Crystal; Space group; Theory; V/N [Å³ per atom]
C18H18S4; P21/c; r2SCAN+rVV10; 10.1
PuNaGe₂Br₈; P2/m; r2SCAN+rVV10; 30.9